CaAg2 [Imma] was studied in r2SCAN with spin–orbit coupling + Boltzmann transport (remark: the same calculation in r2SCAN missed its lab check), where its a-axis electron mean free path at 295 K, ρλ/ρ_ph equals 21.2 nm, its λ_b at 295 K, electron mean free path from (ρλ)_b/ρ_ph,b equals 18.3 nm, its electron mean free path λ along c at 295 K, from the ρλ product and the phonon-limited resistivity equals 19.8 nm, its current-weighted average electronic mean free path in the a direction at 295 K equals 22.0 nm, its electron mean free path along [010], weighted by contribution to the current, at 295 K equals 20.0 nm and its electron mean free path along [001], weighted by contribution to the current, at 295 K equals 20.3 nm.
LaCu2Si2 [I4/mmm] was studied in r2SCAN + Boltzmann transport (remark: this method missed its lab check), where its a-axis electron mean free path at 295 K, ρλ/ρ_ph equals 12.5 nm, its electron mean free path λ along c at 295 K, from the ρλ product and the phonon-limited resistivity equals 11.0 nm, its current-weighted average electronic mean free path in the a direction at 295 K equals 13.3 nm and its electron mean free path along [001], weighted by contribution to the current, at 295 K equals 12.0 nm.
Ca2Pt2Cd [Immm] was studied in RPBE + Boltzmann transport (remark: the same calculation in r2SCAN missed its lab check), where its a-axis electron mean free path at 295 K, ρλ/ρ_ph equals 13.6 nm, its λ_b at 295 K, electron mean free path from (ρλ)_b/ρ_ph,b equals 14.5 nm, its electron mean free path λ along c at 295 K, from the ρλ product and the phonon-limited resistivity equals 16.0 nm, its current-weighted average electronic mean free path in the a direction at 295 K equals 14.6 nm, its electron mean free path along [010], weighted by contribution to the current, at 295 K equals 15.4 nm and its electron mean free path along [001], weighted by contribution to the current, at 295 K equals 17.3 nm.